Calculated properties

When YPt2Cu3 [Imm2] is calculated with DFT (LDA) (remark: doubtful: it includes the strain energy of another functional's geometry), the E_form is -0.50 eV per atom.
We ran optB86b-vdW on RbO3 [P21] (remark: doubtful: it includes the strain energy of another functional's geometry) and found that its E_form is -0.77 eV per atom.
We ran DFT-HSE06 on tetragonal ordered Ti0.25Hf0.75 [P4/mmm, #123] (remark: doubtful: it includes the strain energy of another functional's geometry) and found that its E_form is 0.29 eV per atom.
We ran optB88-vdW on monoclinic Y2C3N6 [C2/m, #12] and found that its E_form is -1.01 eV per atom.
We ran RPA@r²SCAN on TiNb2Mo [Fm-3m] and found that its E_form is -0.01 eV per atom.
When tetragonal TiTaSi [P4/nmm, #129] is calculated with DFT-HSE06, the E_form is -0.58 eV per atom.
When Hf3S4Se2 [P3m1] is calculated with rSCAN (remark: doubtful: it includes the strain energy of another functional's geometry), the E_form is -1.74 eV per atom.
We ran r²SCAN+D3(BJ) on rhombohedral ordered Mg0.2Hg0.2Zn0.6Te [R3m, #160] (remark: doubtful: it includes the strain energy of another functional's geometry) and found that its E_form is -0.54 eV per atom.